Q: What does AM05 give for zinc-blende BP (sheared by +4.5% between the [001] and [110] axes)?
A: The energy relative to the unstrained cell is 13.75 meV/atom and the shear stress is 8.457 GPa.

Q: What does r2SCAN+rVV10 give for orthorhombic BrClLuScTe2 in Pmm2 (-3% biaxial strain parallel to (001))?
A: The energy relative to the unstrained cell is 19.40 meV/atom and the mean in-plane stress, positive in tension is -3.414 GPa.

Q: What does r²SCAN give for orthorhombic Pb2SSe3Sn2 in Pmm2 (uniaxial strain ∥ [010]: -1.5%)?
A: The energy relative to the unstrained cell is 2.652 meV/atom and the uniaxial stress, positive in tension is -2.088 GPa.

Task: estimate the rigid-ion Morse (force field) result for CaTi2O4-type Al2MgO4 (uniaxial strain ∥ [100]: +0.75%).
Answer: energy relative to the unstrained cell 0.630 meV/atom and uniaxial stress, positive in tension 3.125 GPa

Task: estimate the BEEF-vdW result for rhombohedral InS in R3m (-2.4% biaxial strain parallel to (0001)).
Answer: energy relative to the unstrained cell 9.262 meV/atom and mean in-plane stress, positive in tension -2.159 GPa

Task: estimate the LDA result for trigonal Cd2MgS2Te in P3m1 (ε_biax = +4.5% in the (0001) plane, all other strains zero).
Answer: energy relative to the unstrained cell 36.69 meV/atom and mean in-plane stress, positive in tension 4.755 GPa

Task: estimate the GGA-PBEsol result for AgZnVO4 in I-4 (+1.6% biaxial strain in the (100) plane).
Answer: energy relative to the unstrained cell 1.676 meV/atom and mean in-plane stress, positive in tension 1.129 GPa

Task: estimate the r²SCAN result for cubic CrMo2W in F-43m (ε_biax = -2.25% in the (001) plane, all other strains zero).
Answer: energy relative to the unstrained cell 33.21 meV/atom and mean in-plane stress, positive in tension -17.12 GPa